DFT results

compound & space group & theory & mixing energy relative to LiCl and AgCl in the Fm-3m structure [meV/atom] \\
\hline
LiAgCl2 (lithium silver chloride) & P4/mmm, No. 123 & PW91 & 31.25 \\